| crystal | space group | system | method | remark | defect formation energy [eV] |
|---|---|---|---|---|---|
| GaPd2Mg | P4/mmm | V_Ga^{×}, 32-site supercell, all Δμ = 0 relative to the elemental phases | PET-OMat-S (machine-learned potential) | doubtful: it relaxed to a cell whose proportions differ from the given one's by over 8% | 1.47 |
| HgCu2Br3I | Cm | V_Br^{×} (site 2 of 2), 35-site supercell, all Δμ = 0 relative to the elemental phases | PET-OMat-S (machine-learned potential) | - | 1.35 |
| Al3IrMg2 | P63/mmc | Ir_Al^{×}, 36-site supercell, all Δμ = 0 relative to the elemental phases | DFT (r2SCAN) | - | -0.94 |
| Pb6SSe3Te2 | C2/m | Se_Pb^{×} (site 2 of 2), 36-site supercell, all Δμ = 0 relative to the elemental phases | DFT (r2SCAN) | doubtful | 1.85 |
| ZnRh2Hf | Fm-3m | V_Zn^{×}, 32-site supercell, all Δμ = 0 relative to the elemental phases | DFT (r2SCAN) | - | 2.48 |
| SnGeIn4Se8 | R3m | Ge_Se^{×} (next to 3 In and 1 Sn), 28-site supercell, all Δμ = 0 relative to the elemental phases | PET-MAD-S 1.6 (machine-learned potential) | - | 1.39 |
| Co4ScMgB4 | P4/mmm | V_B^{×} (site 1 of 2), 40-site supercell, all Δμ = 0 relative to the elemental phases | hybrid DFT (HSE06) | doubtful: it includes the strain energy of another functional's geometry | 1.85 |
| AlTa2Zr2C3 | P3m1 | Al_Ta^{×} (site 4 of 4), 48-site supercell, all Δμ = 0 relative to the elemental phases | r²SCAN+SOC | - | 2.45 |
| Sn4Zn3CaSr2 | P-4m2 | Zn_Sn^{×} (site 2 of 3), 30-site supercell, all Δμ = 0 relative to the elemental phases | r²SCAN+rVV10 | doubtful: it includes the strain energy of another functional's geometry | 0.41 |
| Li2BaMnV2O8 | P-3 | neutral Li interstitial, 42-atom cell, from the pure elements | DFT (PBEsol) | - | 0.22 |
| Sn2SSe3 | P3m1 | neutral Sn-on-S antisite (site 1 of 2), 36-atom cell, from the pure elements | rVV10 | - | 0.72 |
| MoNb6TaC4 | P3m1 | V_Nb^{×} (site 5 of 6), 48-site supercell, all Δμ = 0 relative to the elemental phases | SevenNet-l3i5 (machine-learned potential) | - | 4.10 |
| RuTaBa2O6 | P4/mmm | C_i^{×}, 30-site supercell, all Δμ = 0 relative to the elemental phases | DFT (r2SCAN) | - | 3.24 |
| In2Cu9Mg | C2/m | B_i^{×}, 36-site supercell, all Δμ = 0 relative to the elemental phases | BEEF-vdW | doubtful: it includes the strain energy of another functional's geometry | 1.84 |
| HgCd2Te3 | P3m1 | V_Cd^{×} (site 4 of 4), 36-site supercell, all Δμ = 0 relative to the elemental phases | DFT (r2SCAN) | doubtful | 2.80 |
| PdPt2Si4 | R-3m | N_i^{×}, 28-site supercell, all Δμ = 0 relative to the elemental phases | r²SCAN+rVV10+SOC | doubtful: it includes the strain energy of another functional's geometry | 0.68 |
| HfZrCoSi2 | C2/m | neutral C interstitial, 30-atom cell, from the pure elements | r²SCAN+rVV10 | doubtful: it includes the strain energy of another functional's geometry | 0.89 |
| Ir2Nb5Ta | P-4m2 | Nb_Ir^{×}, 32-site supercell, all Δμ = 0 relative to the elemental phases | DFT (PBEsol) | - | 1.90 |
| Pb3S2Te | P-1 | V_Pb^{×} (next to 3 S and 3 Te), 24-site supercell, all Δμ = 0 relative to the elemental phases | r²SCAN+SOC | doubtful: it includes the strain energy of another functional's geometry | 1.86 |
| In8P3AsSb4 | Pm | neutral As-on-Sb antisite (site 1 of 4), 32-atom cell, from the pure elements | hybrid DFT (HSE06) | doubtful: it includes the strain energy of another functional's geometry | -0.32 |
| NiCo5 | P-62m | V_Ni^{×}, supercell size: 36 atoms, chemical potential limit: Ni-rich | MACE-MPA-0 (machine-learned potential) | - | 1.71 |
| CaCu11Si | P-1 | neutral H interstitial, 26-atom cell, from the pure elements | PET-OMat-S (machine-learned potential) | - | 0.02 |
| FeGaAl | I4mm | neutral Fe vacancy, 27-atom cell, from the pure elements | SevenNet-0 (machine-learned potential) | - | 0.54 |
| Zr7CN6 | C2/m | V_Zr^{×} (site 3 of 4), 42-site supercell, all Δμ = 0 relative to the elemental phases | GAM | doubtful: it includes the strain energy of another functional's geometry | 2.14 |